Computed values

formula & symmetry & case & functional & calculated electronic band gap [eV] & expt. \\
\hline
tetragonal VRhCoZn & I$\bar{4}$m2 & at a pressure of 20 GPa & HSE06 & 0.00 & - \\
monoclinic Ca$_{4}$PAsI$_{2}$ & P2/m & - & HISS+SOC & 2.52 & - \\
trigonal Ni$_{3}$Co$_{4}$Ge$_{2}$ & P$\bar{3}$m1 & - & HISS & 0.00 & - \\
L11 PtCu & - & under biaxial strain of +1.5% in the (11$\bar{2}$0) plane & r²SCAN & 0.00 & - \\
monoclinic Mn$_{2}$BiS & C2/m & - & r²SCAN & 0.00 & - \\
bcc niobium & - & - & PBEsol & 0.00 & band gap = 0 eV (a metal, no gap) \\
tetragonal FeRh$_{3}$Al$_{2}$ & P4/mmm & +3% uniaxial strain parallel to [100] & HISS & 0.00 & - \\
SrGa2SiN4 & I-42m & on the lattice of CaGa2SiN4 & M05-2X & 6.04 & - \\
tetragonal ZrTi$_{5}$C$_{6}$ & P4/mmm & - & LDA & 0.00 & - \\
tetragonal Ca$_{4}$BiTe$_{2}$Br & I4/mmm & at a pressure of 1.5 GPa & HSE06 & 1.68 & - \\
In2AlNAs2 & I-4m2 & -0.5% biaxial strain in the (001) plane & WC & 0.00 & - \\
orthorhombic Ti$_{4}$Bi$_{2}$Sb$_{5}$As & Amm2 & under biaxial strain of -2.4% in the (010) plane & HSEsol & 0.00 & - \\